Simulation summary

Q: What does HSE06 hybrid DFT give for Tc on Al's site in alpha-Al2O3 (R-3c) (charge +2, spin 1, about C1 symmetry, nucleus: Tc with 6 O at 1.85 to 1.99 Å, part of the defect and with the most spin)?
A: The atomic spin population (Voronoi partitioning) is 1.546 electrons, the s-orbital spin population in the atom's PAW sphere is 0.007 electrons, the spin-up minus spin-down p occupation in the atom's PAW sphere is 0.006 electrons, the atomic d spin population ρd (PAW sphere) is 1.511 electrons and the f-orbital spin population in the atom's PAW sphere is 0.002 electrons.

Q: What does HSE06 hybrid DFT give for the Mg_Si-B_Si complex in 4H-carborundum (#186) (4H polytype, charge -1, spin 1, on the quasi-cubic site of Si and the quasi-cubic site of Si, about C1 symmetry, nucleus: Si with 4 C at 1.87 to 1.91 Å, 1.89 Å from the atom with the most spin) (remark: the ground state is unsure; the isotropic part lacks core polarization)?
A: The A_iso(²⁹Si) is 15.1 MHz and the ²⁹Si anisotropic hyperfine parameter b (with A∥ = a + 2b) is -0.51 MHz.

Task: estimate the optB86b-vdW on r2SCAN geometries result for vacancy-mediated Y diffusion in tantalum(III) nitride (#187) (substitutional on the Ta site, paired with V_Ta) (remark: the same calculation in r2SCAN missed its lab check).
Answer: Ea for diffusion at constant cv 2.97 eV

Task: estimate the r2SCAN ΔSCF on r2SCAN+rVV10 geometries result for a C atom (bonded to 3 H and Al; one of 3 alike) of intact adsorbed AlMe3 on β-Si3N4(0001) slab with 6.0 F and 6.0 NH per nm² on its surface (at a coverage of 0.67/nm²) (remark: not checked against measurements; at best metastable, as a reacted form is lower).
Answer: shift in C 1s binding energy from that of C bonded to 3 H and Al in gaseous trimethylaluminum (TMA) -1.31 eV, initial-state shift ΔE_init(C 1s) relative to C bonded to 3 H and Al in a free AlMe3 molecule -0.44 eV and ΔBE_final(C 1s) vs. gas-phase AlMe3, C with 3 H and Al neighbours -0.87 eV

Q: What does PBEsol on r2SCAN geometries give for Ag migration by the vacancy mechanism in RuTi (Pm-3m) (on Ti's site, paired with a vacancy of Ti) (remark: not checked against measurements; may not be converged with the cell's size)?
A: The Eb(solute–vacancy), with Eb > 0 for attraction is -0.44 eV.

Task: estimate the r2SCAN+rVV10 result for the reaction O-H* + SnEt4 → O-SnEt3* + C2H6 (first ligand exchange) on low-cristobalite SiO2(101) carrying 4.9 single (Q³) SiOH groups per 100 Å² (lateral cell size 1.63 nm²).
Answer: ΔZPE (adsorbed reactants → transition state) -0.11 eV, zero-point correction to ETS − E(separated reactants) -0.11 eV, zero-point energy correction to the adsorption energy before reaction 0.00 eV and ZPE(separated products) − ZPE(separated reactants) -0.01 eV

Q: What does r2SCAN molecular dynamics give for the recoil ejection of H from the surface of H-terminated Si(110) (one H per surface Si) after addition of 3.2 HF per nm² (outward normal impulse on the hydrogen atom, bound to 1 surface silicon atom and recessed 0.03 Å from the highest atom, recoil energy 4.369 eV, one trajectory in a 1.25 nm² cell at 0 K)?
A: The elevation of H relative to its starting height at an elapsed time of 1.92 fs is 0.54 angstrom, the elevation of H relative to its starting height at an elapsed time of 4.2 fs is 1.06 angstrom, the elevation of H relative to its starting height at an elapsed time of 7.23 fs is 1.55 angstrom, the elevation of H relative to its starting height at an elapsed time of 11.25 fs is 2.01 angstrom and the elevation of H relative to its starting height at an elapsed time of 18.03 fs is 2.55 angstrom.

Task: estimate the r2SCAN meta-GGA result for an In atom (bonded to 6 O; 3.71 Å from the defect) (the higher in shift of 2 such) at an O vacancy holding one H (charge -1; as H on metal; the missing O was bonded to 2 In, 1 Ga and 1 Zn; nearest metals Zn at 2.0 Å, Ga at 2.1 Å, In at 2.3 Å, In at 2.5 Å and In at 3.2 Å) in amorphous indium gallium zinc oxide with an atomic ratio of In:Ga:Zn = 3:1:1 (remark: not checked against measurements; a learned potential made the glass; it may ionize in a larger cell; metals trap two of the electrons, and in HSE06 such forms are almost never as stable as charge +1; without the cell's charged background, about 0.2 eV higher per unit of positive charge; with the core hole its sign may differ).
Answer: In 1s binding energy shift in the initial-state approximation, relative to the In mean in the pristine film -0.06 eV and initial-state In 1s core-level binding energy shift relative to the same atom in the defect-free structure 0.13 eV